Computed values

* Cs₁₀PdP₄S₁₆ (P4₂/mmc): r2SCAN+rVV10 nearest neighbours (P–S) 2.01 Å, nearest neighbours (Pd–S) 2.34 Å, nearest neighbours (Cs–Pd) 3.28 Å, nearest neighbours (Cs–S) 3.46 Å
* Y₂NBr₃ (C2/m): r2SCAN+rVV10 nearest neighbours (Y–N) 2.23 Å, nearest neighbours (Y–Br) 2.88 Å
* SrP3 (C2/m): r2SCAN nearest neighbours (P–P) 2.19 Å, nearest neighbours (Sr–P) 3.04 Å
* RaGa2I6 (R3): r2SCAN+rVV10 nearest neighbours (Ga–Ga) 2.41 Å, nearest neighbours (Ga–I) 2.61 Å, nearest neighbours (Ra–I) 3.56 Å
* Ag(AsF₆)F (Pnma): r2SCAN nearest neighbours (As–F) 1.70 Å, nearest neighbours (Ag–F) 2.02 Å
* CuGa3P2Se2 (P-4m2): r2SCAN nearest neighbours (Ga–P) 2.36 Å, nearest neighbours (Cu–Se) 2.39 Å
* TiSn3O8 (Immm): r2SCAN nearest neighbours (Ti–O) 1.97 Å, nearest neighbours (Sn–O) 2.02 Å
* Mo₂As₃ (C2/m): r2SCAN nearest neighbours (As–As) 2.47 Å, nearest neighbours (Mo–As) 2.51 Å
* Sr₂ScO₃I (P4/nmm): r2SCAN+rVV10 nearest neighbours (Sc–O) 1.96 Å, nearest neighbours (Sr–O) 2.39 Å, nearest neighbours (Sr–I) 3.34 Å
* Sr₂IrAl (R3m): r2SCAN+rVV10 nearest neighbours (Ir–Al) 2.46 Å, nearest neighbours (Sr–Al) 3.27 Å, nearest neighbours (Sr–Ir) 3.27 Å
* ZrP2 (Pnma): r2SCAN nearest neighbours (P–P) 2.36 Å, nearest neighbours (Zr–P) 2.71 Å
* EuCl2·2H2O (C2/c): r2SCAN+rVV10 nearest neighbours (O–H) 0.98 Å, nearest neighbours (H–Cl) 2.07 Å, nearest neighbours (Eu–O) 2.64 Å
* Pu₃Br₇F (Cm): r2SCAN+rVV10 nearest neighbours (Pu–F) 2.43 Å, nearest neighbours (Pu–Br) 2.88 Å
* Sc₃MnGa₃Ge₂ (P-62m): r2SCAN nearest neighbours (Mn–Ga) 2.56 Å, nearest neighbours (Ga–Ge) 2.61 Å, nearest neighbours (Sc–Mn) 2.80 Å
* ScSnSe3 (Cmc21): r2SCAN+rVV10 nearest neighbours (Sc–Se) 2.66 Å, nearest neighbours (Sn–Se) 2.66 Å
* 1T'-MoTe₂: r2SCAN+rVV10 nearest neighbours (Mo–Te) 2.70 Å